- HF-modified H:Si(100)-(2×1) (3.4 added HF/nm², originally one H per dimer atom), recoil ejection of SiF3 from the surface, kick along the outward normal to the group SiF3 as a whole, which has 1 Si-Si bond to the surface and whose Si lies 1.08 Å below the highest atom, 1.18 nm² cell at 0 K: r²SCAN (remark: this method missed its lab check on differences between elements' cohesive energies) frozen-fragment dissociation energy for loss of neutral SiF$_3$ 3.20 eV
- F/SiO$_2$(101) (α-cristobalite, F coverage 4.9 nm⁻²), recoil ejection of O from the surface, kick 50° from the outward normal at a random open azimuth to the O atom, which has 2 O-Si bonds to the surface and lies 1.42 Å below the highest atom, 1.63 nm² cell at 0 K: r²SCAN (remark: not checked against measurements) unrelaxed removal energy of neutral O (all atoms fixed) 9.50 eV